DFT results

## Al3GaC2O2 (Pm)
MACE-MPA-0 (machine-learned potential) results
remark: doubtful: it includes the strain energy of another functional's geometry
enthalpy of mixing ΔH_mix from the R3m end members Ga2CO and Al2CO: -49.23 meV/atom

## AlGaCO (#6)
MACE-MPA-0 (machine-learned potential) results
remark: doubtful: it includes the strain energy of another functional's geometry
enthalpy of mixing ΔH_mix from the R3m end members Ga2CO and Al2CO: -34.96 meV/atom